crystal, symmetry, system, functional, remark, result
tetragonal Ti5IrGa2 (100) surface, I4/mmm, film thickness 11.3 Å, DFT-LDA, -, electronic density of states near the Fermi level (within about 0.2 eV) 1.118 states/eV per atom
CaF2-type FeSi2 (110) surface, -, film thickness 5.7 Å, DFT (PBEsol), -, electronic density of states near the Fermi level (within about 0.2 eV) 0.691 states/eV per atom
MgIrZn2, I4/mmm, "(100) surface, 3.8 Å film", DFT (r2SCAN), doubtful, electronic density of states near the Fermi level (within about 0.2 eV) 0.506 states/eV per atom
hexagonal Ca3PdIn3Ge2 (10-10) surface, P-62m, film thickness 18.9 Å, GAM, doubtful, electronic density of states near the Fermi level (within about 0.2 eV) 0.470 states/eV per atom
CoB, Pnma, "(110) surface, 3.9 Å film", MVS, -, electronic density of states near the Fermi level (within about 0.2 eV) 0.666 states/eV per atom; electron spin polarization in an energy window around E_F -82.02 %; maximum local spin moment 1.300 μB
tetragonal HfTi2Al4 (101) surface, I4/mmm, film thickness 4.1 Å, DFT (PBEsol), -, electronic density of states near the Fermi level (within about 0.2 eV) 1.463 states/eV per atom
cubic ZrRhCuIn (110) surface, F-43m, film thickness 11.3 Å, MS-PBEl, -, electronic density of states near the Fermi level (within about 0.2 eV) 0.631 states/eV per atom
Ba2Sr6Ca, C2/m, "(001) surface, 11.9 Å film", hybrid DFT (HSE06), -, electronic density of states near the Fermi level (within about 0.2 eV) 1.282 states/eV per atom
trigonal PtSeTe (11-20) surface, P3m1, film thickness 7.9 Å, DFT-LDA, -, electronic density of states near the Fermi level (within about 0.2 eV) 0.681 states/eV per atom
LaPdAgSn2, P4/nmm, -, rMS-RPBEl, -, electronic density of states near the Fermi level (within about 0.2 eV) 0.416 states/eV per atom
tetragonal Zr2Ta3C5, I4/mmm, -, DFT (r2SCAN), -, electronic density of states near the Fermi level (within about 0.2 eV) 0.285 states/eV per atom
Ru4Rh5, I4/mmm, -, DFT (r2SCAN), -, electronic density of states near the Fermi level (within about 0.2 eV) 0.905 states/eV per atom
tetragonal WCr4, I4/m, -, r²SCAN-L, -, electronic density of states near the Fermi level (within about 0.2 eV) 0.685 states/eV per atom
tetragonal Zr3Pd5 (110) surface, P4/mmm, film thickness 9.7 Å, DFT (r2SCAN), -, electronic density of states near the Fermi level (within about 0.2 eV) 0.622 states/eV per atom
tetragonal TaRh (101) surface, P4/mmm, film thickness 9.1 Å, DFT-LDA, "doubtful: the cells may differ in a second way, such as a distortion that only some of them made, so their differences needn't come from the stated change", electronic density of states near the Fermi level (within about 0.2 eV) 0.921 states/eV per atom
tetragonal RuCuAl4 (101) surface, P4/mmm, film thickness 13.4 Å, DFT-LDA, "doubtful: the k-mesh, or the interpolation on it, may be too coarse", electronic density of states near the Fermi level (within about 0.2 eV) 0.494 states/eV per atom